First-principles data

transition-state theory with Eckart tunneling on PBE0-D3(BJ)//ωB97X-D3(BJ) gives the gas-phase reaction Si(CH3)3(NHSi(CH3)3) + SiCl(OSiH3)3 → SiCl(CH3)3 + Si(CH3)3(NHSi(OSiH3)3) (second reactant: a molecular model of a chloride; surface modeled: silica) (remark: not checked against measurements; part of the path wasn't followed, so the barrier may be higher) a log10 of the rate constant in cm³ molecule⁻¹ s⁻¹ (100 °C, high-pressure limit) of -29.6, a log10 of the rate constant in cm³ molecule⁻¹ s⁻¹ (200 °C, high-pressure limit) of -27.3, a log10 of the rate constant in cm³ molecule⁻¹ s⁻¹ (300 °C, high-pressure limit) of -25.7 and a log10 of the rate constant in cm³ molecule⁻¹ s⁻¹ (400 °C, high-pressure limit) of -24.6. transition-state theory with Eckart tunneling on PBE0-D3(BJ)//ωB97X-D3(BJ) predicts that Pt(CH3)2(CO)2 + SiH3N(CH3)2 → Pt(N(CH3)2)(CH3)(CO)2 + SiH3CH3 (ligand exchange, gas phase) (remark: not checked against measurements) has a log10 of the rate constant in cm³ molecule⁻¹ s⁻¹ (100 °C, high-pressure limit) of -42.8, a log10 of the rate constant in cm³ molecule⁻¹ s⁻¹ (200 °C, high-pressure limit) of -37.4, a log10 of the rate constant in cm³ molecule⁻¹ s⁻¹ (300 °C, high-pressure limit) of -33.8 and a log10 of the rate constant in cm³ molecule⁻¹ s⁻¹ (400 °C, high-pressure limit) of -31.3. transition-state theory with Eckart tunneling on r2SCAN-D4//ωB97X-D3(BJ) predicts that the gas-phase protolysis Ta(CH3)3Cl2 + CH3CH2OH → Ta(CH3CH2O)(CH3)2Cl2 + CH4 (remark: the same calculation in ωB97M-V missed its lab check on rates) has a log10 of the rate constant in cm³ molecule⁻¹ s⁻¹ (100 °C, high-pressure limit) of -18.6, a log10 of the rate constant in cm³ molecule⁻¹ s⁻¹ (200 °C, high-pressure limit) of -18.0, a log10 of the rate constant in cm³ molecule⁻¹ s⁻¹ (300 °C, high-pressure limit) of -17.5 and a log10 of the rate constant in cm³ molecule⁻¹ s⁻¹ (400 °C, high-pressure limit) of -17.2. transition-state theory with Eckart tunneling on PW6B95-D3(BJ)//ωB97X-D3(BJ) gives the gas-phase reaction MoH2Cp2 + SiH(NH2)3 → MoH3Cp + Si(NH2)3(cyclo[CHCHCHCHCH]) (second reactant: a molecular model of a hydride on nitride; surface modeled: silicon nitride) (remark: not checked against measurements; another of the model's groups binds in the highest saddle, which may lie too low; needs a change of spin, so may be far slower) a log10 of the rate constant in cm³ molecule⁻¹ s⁻¹ (100 °C, singlet path, high-pressure limit) of -51.1, a log10 of the rate constant in cm³ molecule⁻¹ s⁻¹ (200 °C, singlet path, high-pressure limit) of -41.5, a log10 of the rate constant in cm³ molecule⁻¹ s⁻¹ (300 °C, singlet path, high-pressure limit) of -35.4 and a log10 of the rate constant in cm³ molecule⁻¹ s⁻¹ (400 °C, singlet path, high-pressure limit) of -32.1. transition-state theory with Eckart tunneling on PBE0-D3(BJ)//ωB97X-D3(BJ) predicts that the gas-phase protolysis Hf(CH3O)3(NH2) + NH3 → Hf(CH3O)2(NH2)2 + CH3OH (remark: the same calculation in ωB97M-V missed its lab check on rates) has a log10 of the rate constant in cm³ molecule⁻¹ s⁻¹ (100 °C, high-pressure limit) of -18.7, a log10 of the rate constant in cm³ molecule⁻¹ s⁻¹ (200 °C, high-pressure limit) of -17.2, a log10 of the rate constant in cm³ molecule⁻¹ s⁻¹ (300 °C, high-pressure limit) of -16.5 and a log10 of the rate constant in cm³ molecule⁻¹ s⁻¹ (400 °C, high-pressure limit) of -16.0. transition-state theory with Eckart tunneling on PBE0-D3(BJ)//ωB97X-D3(BJ) gives the gas-phase protolysis SiCl(NH2)3 + NH3 → Si(NH2)4 + HCl (remark: the same calculation in ωB97M-V missed its lab check on rates) a log10 of the rate constant in cm³ molecule⁻¹ s⁻¹ (100 °C, high-pressure limit) of -17.8, a log10 of the rate constant in cm³ molecule⁻¹ s⁻¹ (200 °C, high-pressure limit) of -17.0, a log10 of the rate constant in cm³ molecule⁻¹ s⁻¹ (300 °C, high-pressure limit) of -16.5 and a log10 of the rate constant in cm³ molecule⁻¹ s⁻¹ (400 °C, high-pressure limit) of -16.1. transition-state theory with Eckart tunneling on PW6B95-D3(BJ)//ωB97X-D3(BJ) predicts that the gas-phase ligand exchange Rh(MeCp)(chd) + Al(CH3)3 → Rh(CH3)(chd) + Al(MeCp)(CH3)2 (chd: 1,3-cyclohexadiene) (remark: not checked against measurements; in ωB97M-V at 300 °C it's limited by the products' separation, so only an upper bound) has a log10 of the rate constant in cm³ molecule⁻¹ s⁻¹ (100 °C, high-pressure limit) of -33.2, a log10 of the rate constant in cm³ molecule⁻¹ s⁻¹ (200 °C, high-pressure limit) of -27.9, a log10 of the rate constant in cm³ molecule⁻¹ s⁻¹ (300 °C, high-pressure limit) of -24.4 and a log10 of the rate constant in cm³ molecule⁻¹ s⁻¹ (400 °C, high-pressure limit) of -21.9. transition-state theory with Eckart tunneling on PBE0-D3(BJ)//ωB97X-D3(BJ) predicts that the gas-phase abstraction Nb(CH3)3Cl2 + CH3 → Nb(CH3)3Cl + CH3Cl (remark: not checked against measurements) has a log10 of the rate constant in cm³ molecule⁻¹ s⁻¹ (100 °C, high-pressure limit) of -19.3, a log10 of the rate constant in cm³ molecule⁻¹ s⁻¹ (200 °C, high-pressure limit) of -17.9, a log10 of the rate constant in cm³ molecule⁻¹ s⁻¹ (300 °C, high-pressure limit) of -16.9 and a log10 of the rate constant in cm³ molecule⁻¹ s⁻¹ (400 °C, high-pressure limit) of -16.2.